Computed values

With HSE06 on r²SCAN+rVV10 geometries, we obtain for a substrate-free HfO2 film with a thickness of 6 cation layers, cut parallel to the (001) plane of the polar Pca21 crystal (polar axis c, with 1 × (O replaced by 2 F) on each face per 26 Å² cell, faces named by its polarization as cut) (remark: not checked against measurements) an energy of the uncleaved crystal above the bulk monoclinic phase (space group P21/c) of 72.4 meV per cation.

Calculations on the Si_C-V_C associate in 4H-carborundum (space group P63mc) (4H polytype, charge +2, on the C site with 4 Si at 1.89 Å) with r2SCAN (remark: such values missed their lab check; the frozen core may make Si's shifts 10 to 20% too large) yield an initial-state Si 2p core-level shift ΔEB with respect to the perfect crystal for the atom at 3.2 Å from the defect centre of 1.13 eV and an initial-state Si 2p core-level shift ΔEB with respect to the perfect crystal for the atom at 3.5 Å from the defect centre of 0.11 eV.

Calculations on the O-site F dopant in amorphous InGaZnO (In/Ga/Zn = 3/2/1) (at an O site originally bonded to Ga at 1.89 Å, Zn at 1.94 Å, In at 2.18 Å, In at 2.49 Å, Fermi level at the conduction band minimum, against ½F2 and ½O2) with HISS (remark: a learned potential made the glass; not checked against measurements; one site in one model) yield an energy required to form the defect in charge state +1 of -0.39 eV and an energy required to form the defect in charge state -1 of 1.52 eV.

With LAK on r²SCAN geometries, we obtain for an In atom (bonded to 5 O; 2.81 Å from the defect) at interstitial H (charge -1; as a hydroxyl; nearest metals Zn at 2.3 Å, Ga at 2.4 Å, Zn at 2.7 Å, In at 2.8 Å and Ga at 2.8 Å) in non-crystalline In–Ga–Zn oxide with [In]:[Ga]:[Zn] = 3:1:2 (remark: such values missed their lab check, which had only other elements; a learned potential made the glass; it may ionize in a larger cell; metals trap two of the electrons, and in HSE06 such forms are almost never as stable as charge +1; includes a lasting rearrangement of the glass) a ¹¹⁵In NMR quadrupolar coupling parameter C_Q of -163 MHz.

Calculations on Heusler Ni2NbAl (r2SCAN structure) with HSE06 (remark: the lattice has imaginary phonons at 295 K in one or more functionals) yield a ρ₀ × λ, isotropic constant electron mean free path of 13.7 ×10⁻¹⁶ Ω m².

With transition-state theory on optB88-vdW//r²SCAN+rVV10, we obtain for the reaction O-H* + HfCp(NMe2)3 → O-Hf(C5H5)(NMe2)2* + HNMe2 (HfCp(NMe2)3 = (cyclopentadienyl)tris(dimethylamido)hafnium) on a-SiO2 (4.1 OH/nm²) (1.45 nm² cell, gas at 10 Pa) (remark: r2SCAN+rVV10 missed its lab check on sticking probabilities; one patch of a glass that a learned potential made; the slab has a lower form) a log10 of the reverse rate constant in s⁻¹ at 250 °C of 9.4 and a log10 of the reaction probability per impingement at T = 250 °C of 0.0.

Calculations on C on B's site next to C on N's site in h-BN (space group P63/mmc) (at the measured lattice, charge +1, C2v symmetry, atom: the defect's C nearest to N, with 2 N and 1 C as neighbours) with RPBE yield an Einstein frequency along the stiffest axis (all other atoms fixed) of 1157 cm⁻¹.

Calculations on the etch step (*C)3CH + H2O(g) → (*C)3C(OH) + H2(g) (H2O replacing H) on diamond(111), with one H on each top C atom (0.88 nm² cell) with RPBE//r²SCAN+rVV10 (remark: not checked against measurements) yield an adsorption energy E_ads prior to reaction, with negative values for exothermic adsorption of 0.04 eV, a reaction energy from the separated reactants to the separated products of 1.17 eV, a ΔE from separated reactants to adsorbed products, prior to desorption of 1.18 eV and a product desorption energy of -0.01 eV.

With r2SCAN, we obtain for an O atom (bonded to 1 In, 1 Ga and 1 Zn; 3.67 Å from the defect) at interstitial H (charge +1; as a hydroxyl; nearest metals In at 2.6 Å, In at 2.6 Å, In at 2.9 Å, Ga at 3.1 Å and In at 3.1 Å) in low-density amorphous InGaZnO4 (5.24 g/cm³) (remark: not checked against measurements; a learned potential made the glass; without the cell's charged background, about 0.2 eV higher per unit of positive charge; with the core hole its sign may differ) an O 1s binding energy shift without final-state effects, relative to the O average in the defect-free film of 0.00 eV and an initial-state contribution to the O 1s binding energy shift, referenced to the same atom with no defect present of 0.12 eV.

With PBEsol ΔSCF on r²SCAN+rVV10 geometries, we obtain for a C atom (in C2H6Si; bonded to 3 H and Si; one of 2 alike) of reacted SiMe3Cl (split into C2H6Si (on Rh), CH3 (on Rh) and Cl (on Rh)) on adsorbate-free Rh(111) (coverage 1.01 per nm²) (remark: its lab check passed, but had no case like this; other products may be lower) a BE(C 1s) relative to the Fermi edge with single-line experimental calibration of 283.52 eV.

Calculations on a Si dangling bond (backed by two Si and one Ge) with added H near the interface of SiO2 on Si0.75Ge0.25(110) strained to Si (0.9 Å into the Si0.75Ge0.25 from interface 2) with HISS (remark: one site in one model; a lower structure may be missing; the same calculation in HSE06 missed its lab check) yield a passivation energy referenced to molecular H2 (negative = exothermic, EF at mid-gap of Si0.75Ge0.25) of -1.12 eV.

Calculations on polar o-Hf0.5Zr0.5O2 with 12.5% of the cations replaced by Gd and 3.12% of the O sites left vacant as compensation (stress-free, one quasi-random Hf14Zr14Gd4O62 cell) with r²SCAN+rVV10 yield a mean static dielectric constant at fixed strain of 24.2, a static dielectric constant for E ∥ a (long axis), clamped cell of 20.7, a strain-clamped static dielectric constant εbb of 24.3 and an ε33^S (static, polar axis c) of 27.7.

Calculations on an ordered monolayer of the phosphonic acid C11H26NO3P (R-PO(OH)2 → RPO3H* + ½ H2, R = 11-aminoundecyl) on bare Cu(111) substrate (3.64 molecules per nm², 1 per cell) with r²SCAN+rVV10 on rev-vdW-DF2 geometries (remark: this kind of calculation missed its lab check; such changes were mostly too negative) yield a ΔΦ of -2.00 eV.

With r2SCAN, we obtain for an extra La atom in amorphous Al2SiO5 (charge 0, mean over cells' lowest sites) (remark: a learned potential made the glass; charge or spin leaves the guest in some cells) an electrons lost by La according to Bader charge analysis of 2.06 e and a total magnetic moment of 1 Bohr magnetons.

Calculations on the gas-phase dissociative electron attachment e⁻ + GeCl2(OEt) → GeCl2 + OEt⁻ with r²SCAN-D4//ωB97X-D3(BJ) (remark: not checked against measurements) yield a thermodynamic threshold (T = 0 K) of 0.20 eV.

With optB88-vdW//rev-vdW-DF2, we obtain for decomposition of adsorbed Si(CH3)3(OH) to adsorbed Si(CH3)3 and adsorbed OH on the Mo(110) surface (remark: the same calculation in rev-vdW-DF2 missed its lab check) an energy barrier for the surface reaction from the adsorbed initial state of 0.62 eV and an energy of the activated complex relative to the reactant in the gas phase of -0.47 eV.

Calculations on the Ge_Si-Zn_Si associate in elemental silicon (charge 0, spin 1, about Cs symmetry, nucleus: Si with 3 Si at 2.35 to 2.36 Å and 1 Ge at 2.40 Å, 2.4 Å from the atom with the most spin, mean of 2 alike) with HSE06 (remark: the ground state is unsure) yield a ∫(ρ↑ − ρ↓) dV over the atom's Voronoi cell of 0.044 electrons, a local s-channel spin population (PAW-sphere projection) of 0.001 electrons, an atomic p spin population ρp (PAW sphere) of 0.016 electrons and an atomic d spin population ρd (PAW sphere) of 0.003 electrons.

Calculations on a surface Al atom (bonded to 4 O; 3.4 Å below the adsorbate-free surface's top heavy atom) beside intact adsorbed MoF6 on amorphous Al2O3 with 7.2 OH per nm² (coverage 0.90 per nm²) with PBEsol ΔSCF on r²SCAN+rVV10 geometries (remark: its lab check passed, but had no case like this; one small patch, and a learned potential made the glass; the surface is metastable, as it has a lower form; includes a rearrangement of the slab; its calibration, in a metal, may not carry over; at best metastable, as a reacted form is lower; a bond of the surface opens) yield an EB(Al 2p3/2) (adsorbate-free surface E_vac = 0, calibrated to one experimental line) of 79.68 eV.

Calculations on an O atom (bonded to 4 In at 2.08 to 2.52 Å) in In2O3 in the amorphous phase (defect-free, quenched sample 2) with r²SCAN with semicore states (remark: such values missed their lab check; a learned potential made the glass) yield a C_Q (e²qQ/h) of ¹⁷O of -3.52 MHz.

With r²SCAN+rVV10, we obtain for the reaction SiMe2(NMe2)2 → SiMe2(NMe2)* + NMe2* (SiMe2(NMe2)2 = bis(dimethylamino)dimethylsilane) on clean tungsten (110) surface (1.13 nm² cell) (remark: not checked against measurements) a ΔE, separated reactants → adsorbed products, annealed surface of -3.35 eV.

Calculations on interstitial Si in HfZrO4 (space group P21) (an ordered alloy) with DD-RSH-CAM yield a d_min(Si–O), q = +4 of 1.75 angstrom, a d_min(Si–O), q = +2 of 1.70 angstrom, a d_min(Si–O), q = +1 of 1.66 angstrom, a d_min(Si–O), q = 0 of 1.68 angstrom, a d_min(Si–O), q = -2 of 1.74 angstrom and a d_min(Si–Zr), q = -4 of 2.41 angstrom.

With r²SCAN-D4//ωB97X-D3(BJ), we obtain for the InCl(NH2) + NH2 dissociation channel of the isolated InCl(NH2)2 molecule (remark: not checked against measurements) an energy required to break the bond at T = 0 K of 2.72 eV.

Calculations on wurtzite Al0.83Sc0.17N with In on 2.08% of the cation sites (stress-free, one quasi-random Al39Sc8InN48 cell) with r2SCAN (remark: not checked against measurements) yield an a-axis lattice parameter of 3.189 angstrom and a c-axis lattice parameter of 5.036 angstrom.

With PBE0-D3(BJ)//ωB97X-D3(BJ), we obtain for electron ionization of gaseous ReO3(OH) with neutral loss of ReO3 to leave OH⁺ and 2 free electrons (remark: not checked against measurements) a thermodynamic threshold (T = 0 K) of 17.52 eV.